First-principles data

CuAlI4 (I-4) was studied in DFT-PBEsol, where its calculated band gap equals 2.53 eV.

Within HSE12s, Ga3Al2N2As3 (R3m) (on the lattice of Ga3Al2N2P3) is found to have a calculated band gap of 0.00 eV.